Simulation summary

| Crystal | Symmetry | Method | Remark | Total magnetic moment per atom [Bohr magnetons per atom] |
|---|---|---|---|---|
| niobium dioxide (NbO$_{2}$) | P$\bar{1}$, triclinic | r²SCANh | the magnetic order is undecided | 0.04 |
| Nb2Te5 | Cmcm | r²SCAN+rVV10 | the magnetic order is undecided | 0.00 |
| MgTiNb$_{2}$ | P4/nmm, tetragonal | r²SCAN | the magnetic order is undecided | 0.02 |
| Co5Pd3 | Cmmm | r²SCAN | - | 1.36 |
| Sr$_{2}$Bi$_{2}$O$_{7}$ | Imma, orthorhombic | r²SCAN+rVV10 | - | 0.00 |
| Fe2Pd3Al6 | P-3m1 | r²SCAN | - | 0.00 |
| FeCoPt$_{2}$ | P4/mmm, tetragonal | r²SCAN | - | 1.50 |
| Ag$_{2}$InSbO$_{6}$ | Pc, monoclinic | r²SCAN+rVV10 | - | 0.00 |
| RuOI$_{2}$ | Immm, orthorhombic | r²SCAN+rVV10 | - | 0.00 |
| YFe$_{3}$Al$_{2}$ | P6/mmm, hexagonal | r²SCAN | the magnetic order is undecided | 0.96 |
| Ca$_{2}$CuIn | P$\bar{3}$m1, trigonal | r²SCAN | - | 0.00 |
| Y3Zr2N4 | P-3m1 | r²SCAN+rVV10 | - | 0.00 |